compound  symmetry  functional  result
bismuth copper titanium oxide (Bi2CuTiO6)  P21/c, monoclinic  r2SCAN+U  magnetic moment 0.00 μB per atom
Sr-Mg-Ga compound SrMg2Ga  Cmcm, orthorhombic  r2SCAN meta-GGA  unscreened plasma energy of free electrons 3.64 eV; least unscreened plasma energy over polarisations 3.30 eV; lowest plasmon 10.86 eV; plasmonic quality −ε1/ε2 at 633 nm 0.23; sunlight absorbed by an opaque piece 38 %; daylight through a 10 nm film 18 %
Sr-Pt-In-Sn compound Sr2Pt2In3Sn  Cm, monoclinic  r2SCAN meta-GGA  field gradient Vzz (Sn) 12.5 ×10²¹ V/m²; field gradient's asymmetry (Sn) 0.27
magnesium ruthenium oxide (Mg2Ru7O18)  P-1, triclinic  r2SCAN meta-GGA  mean Bader charge (Mg) 1.78 e; mean Bader charge (Ru) 2.00 e; mean Bader charge (O) -0.98 e
copper gold fluoride (CuAu2F12)  C2/c, monoclinic  r2SCAN meta-GGA  volume 12.8 Å³ per atom
La-Y-In compound La4YIn  P21/m, monoclinic  r2SCAN meta-GGA  shear modulus 17.7 GPa; Young's modulus 45.2 GPa; Poisson ratio 0.27; density 6.28 g/cm³; hydrostatic bulk modulus 33.5 GPa; universal anisotropy index 0.41
C5H9NO3S  P212121  r2SCAN+rVV10  electrons per atom (filled shells, N 2p) 3.7; band centre from the valence band top (filled shells, N 2p) -5.36 eV; electrons per atom (filled shells, S 3p) 4.3; band centre from the valence band top (filled shells, S 3p) -2.12 eV
Sc2Zn3Ga  Fmmm  r2SCAN meta-GGA  resistivity times mean free path along worst axis 17.4 ×10⁻¹⁶ Ω m²; spin polarisation of current 2 %